Simulation summary

HfSn4S7Se3 (P1), As substituting for Se (site 1 of 3), 1 in 6 by PBE+D3(BJ) (remark: doubtful) → net spin moment of the cell 0.221 μB, largest spin moment on one atom 0.036 μB